PBE predicts that rock-salt yttrium phosphide has a GH of 60.34 GPa, an E_VRH of 146.7 GPa, a C11 of 200.6 GPa, a C12 of 28.67 GPa and a C44 of 47.46 GPa. PBEsol gives Li substituting for Mg in MgO in Fm-3m (1 in 16) an energy of substitution of 3.5 eV. r2SCAN predicts that the (010) surface of LaNiC2 in Amm2 (9.1 Å film) has a work function φ of 3.3 eV. AM05 predicts that Ge substituting for Al in In2AlAs2Sb in P3m1 (1 in 4) (remark: doubtful: it includes the strain energy of another functional's geometry) has an energy of substitution of 1.0 eV. SevenNet-l3i5 (machine-learned potential) gives monoclinic SnGeSb₄Se₄Te₄ in Cm (remark: doubtful: it includes the strain energy of another functional's geometry) a GeSb₂Se₂Te₂–SnSb₂Se₂Te₂ mixing energy (R3m endmembers as reference) of 0.285 meV/atom. r²SCAN+SOC gives a (010)-oriented surface of orthorhombic WTaSi₄ in Cmmm (film thickness 15.9 Å) a work function φ of 4.3 eV. SevenNet-l3i5 (machine-learned potential) gives monoclinic NiCoFe in P2/m (remark: without LO-TO splitting) a highest Γ-point phonon frequency of 250 cm-1. PBE+D3(BJ) predicts that a sheet of Pt2SSeTe2 in P3m1 (3 layers) has an energy of cleavage of 0.9 J/m2. HSE06@PBE gives orthorhombic cesium monofluorophosphate (Cs₂PO₃F) in Pnma a calculated energy band gap of 6.4 eV. PBEsol predicts that monoclinic Al₂Ga₂AsP₃ in Pm has a mass per unit volume of 3.589 g/cm3, an average nearest-neighbor distance of 2.371 Å, an a-axis length of 5.502 Å, a b lattice parameter of 3.897 Å, a lattice parameter c of 7.795 Å and a conventional-cell β of 90.03 °. MS2 predicts that a neutral Th vacancy in ThSc3As4 in Pm-3m (32-atom cell, from the pure elements) (remark: doubtful: it includes the strain energy of another functional's geometry) has an E_form of 4.2 eV. r2SCAN predicts that a (001)-oriented surface of monoclinic AgLiF₄ in P2₁/c (film thickness 12.1 Å) has an EA of 8.0 eV. Stillinger-Weber (force field) gives monoclinic Cd₄TeSSe₂ in Cm a cell volume per atom of 28 Å^3/atom. PET-MAD-S 1.6 (machine-learned potential) gives trigonal LiNa₂ in P-3m1 a cell volume per atom of 33 Å^3/atom. PBE+D3(BJ) predicts that BiF5 in I4/m has an a-axis length of 6.643 Å and a lattice parameter c of 4.336 Å. Experiment gives it a = 6.565, c = 4.23 Å (tetragonal). PBEsol predicts that a (11-20)-oriented surface of rhombohedral Cd₂SnPb₂S₅ in R3m (film thickness 4.0 Å) has an average nearest-neighbor distance of 2.562 Å, a slab thickness between the outermost nuclei of 2.229 Å and a separation of the closest pair of atoms of 2.513 Å. PBEsol predicts that a neutral arsenic-site vacancy (site 3 of 5) in monoclinic AlIn₄As₅ in Cm (supercell of 30 atoms) (remark: doubtful) has a calculated largest energy gap near the Fermi level of 0.203 eV. r²SCAN+D3(BJ) predicts that a neutral tin-on-selenium antisite (next to 3 Sn) in trigonal SnGeSe₄ in P-3m1 (24-site supercell, all Δμ = 0 relative to the elemental phases) (remark: doubtful: it includes the strain energy of another functional's geometry) has an E_form of 0.8 eV. PBE predicts that a (010)-oriented surface of monoclinic Al₂PAs in Cm (film thickness 7.9 Å) has a specific surface energy of 0.8 J/m2. PBEsol gives orthorhombic Hf₂Pb₄Sb₂O₁₃ in Imm2 an a-axis length of 7.513 Å, a b lattice parameter of 7.530 Å, a lattice parameter c of 10.62 Å, a mass per unit volume of 9.049 g/cm3, an average nearest-neighbor distance of 2.076 Å and an average bond length from Hf to its 6 closest atoms of 2.068 Å. LDA gives a neutral hafnium-site vacancy in tetragonal HZO (HfZrO₄) in P-4m2 (supercell of 24 atoms) a calculated largest energy gap near the Fermi level of 3.146 eV and a calculated electronic gap between occupied and empty levels of 0.000 eV. PBEsol gives a (110)-oriented surface of tetragonal RuNi in P4/mmm (film thickness 5.4 Å) a specific surface energy of 3.0 J/m2. r²SCAN+rVV10 gives antimony at the selenium position (site 1 of 3) in monoclinic aluminum selenide (Al₂Se₃) in Cc (doped with 16.7% antimony) a calculated largest energy gap near the Fermi level of 0.427 eV and a calculated electronic gap between occupied and empty levels of 0.168 eV. In the lab, undoped Al2Se3 (α, monoclinic, Cc) shows a band gap of 3.1 eV. PBEsol predicts that tetragonal KNaCl₂ in P4/mmm has a K0 of 22 GPa. PBEsol predicts that a (11-20)-oriented surface of rhombohedral CdPbSSe in R3m (film thickness 6.0 Å) has a specific surface energy of 0.3 J/m2. PBE predicts that a neutral manganese-site vacancy in rhombohedral manganese(II) oxide (MnO) in R-3m (+4.5% biaxial strain in the (0001) plane, 32-atom supercell) has a calculated largest energy gap near the Fermi level of 0.294 eV and a calculated electronic gap between occupied and empty levels of 0.294 eV. Experimentally, undoped MnO (Fm-3m) has a band gap of 3.7 eV. r2SCAN gives triclinic InAlGa₁₀P₁₀As₂ in P1 a hole effective mass (harmonic mean over directions) of 0.228 m₀ and a Ga₅AlP₅As–Ga₅InP₅As mixing energy (Cm endmembers as reference) of -0.304 meV/atom. PBE+D3(BJ) gives TiBr4 in P2/c a nearest-neighbor distance averaged over Br atoms of 2.436 Å. PBEsol gives monoclinic Pb₆Se₂STe₃ in Cm a Pb₂SeTe–Pb₂STe mixing energy (Cm endmembers as reference) of -1.227 meV/atom. PBEsol+D3(BJ) gives a (11-20)-oriented surface of trigonal Hg₂MgSTe₂ in P3m1 (film thickness 4.5 Å) an EA of 3.7 eV. LDA predicts that a 2D sheet of tetragonal Pd₅ScI₂ in I4/mmm (1L nanosheet) (remark: doubtful) has a density of electronic states g(E) within roughly 0.2 eV on either side of the Fermi level of 0.488 states/eV per atom. LDA predicts that a neutral Ge vacancy in Ca2Ge in Fm-3m (48-atom cell, Ge-rich) (remark: doubtful: it includes the strain energy of another functional's geometry) has an E_form of 2.9 eV.